DFT results

Compound  Space group  Case  Functional  Remark  Result
SnPbGe4Si10  Amm2  -0.75% biaxial strain in the (010) plane  evGW@r²SCAN  -  calculated band gap 0.75 eV
Ga₂In₂BAs₅  Cm  ε_[100] = -1%, uniaxial  MACE-MPA-0 (machine-learned potential)  -  volume per atom 23.7 Å^3/atom
Ti₂VSi₂C₅  P3m1  in the unit cell of NbTi₂Si₂C₅  SOGGA11  -  electronic DOS in a window of about ±0.2 eV centered on the Fermi energy 0.541 states/eV per atom; spin polarization near the Fermi level 14.27 %; maximum local spin moment 0.232 μB
Zn₃Pb₂Te₅  R3m  at p = 3 GPa  DFT (PBEsol)  -  volume per atom 31.5 Å^3/atom
Ru3Ni3Ge2Si2  Cm  +1% biaxial strain in the (010) plane  r2SCAN meta-GGA  -  maximum first-shell Ru–neighbour separation r_max 3.287 Å; lattice strain perpendicular to the (010) planes -0.988 %
C₆H₄BrPO₂  P1  at p = 2 GPa  HSE06+D3  -  calculated band gap 3.42 eV
RuAg₂Br₆  R3̄  -  optPBE-vdW  -  magnetic moment per atom 0.22 μB/atom
Mn₄ScLuC₄  F222  -  DFT (PBEsol)  -  volume per atom 10.6 Å^3/atom
Al₂TiLa₃O₉  P3̄m1  at p = 6 GPa  DFT (PBEsol)  -  magnetic moment per atom 0.06 μB/atom
CuCo₇Ta₃Nb  P3m1  -  MACE-MPA-0 (machine-learned potential)  -  volume per atom 12.9 Å^3/atom
WIn₂O₆  I4̄2m  -  DFT (PBEsol)  -  εs 11.7
Fe3IrSi4  R3  -  r2SCAN meta-GGA  -  formation energy from the elements -0.36 eV/atom
CaIn2Sb  P4/mmm  -  r²SCAN+rVV10+SOC  doubtful  mean carrier speed at the Fermi energy 8.072 10⁵ m/s
ordered Sn₀.₅Ge₀.₅S₀.₅Se₁.₅  P2₁/m  (100) biaxial strain, ε = +4.5%  HSE06+D3  -  maximum first-shell Ge–neighbour separation r_max 2.614 Å; lattice strain perpendicular to the (100) planes -4.023 %
CoGe₂  P4₂/mnm  -  HSE06 hybrid DFT  -  formation energy from the elements 0.11 eV/atom
Pd₆Mg₂B  Fm3̄m  uniaxial ε_[110] = +3%, ε⊥ = 0  r2SCAN meta-GGA  -  average nearest-neighbor distance ⟨dNN⟩ 2.253 Å; distance from magnesium to the closest atom in its first coordination shell 2.850 Å; maximum first-shell Mg–neighbour separation r_max 2.936 Å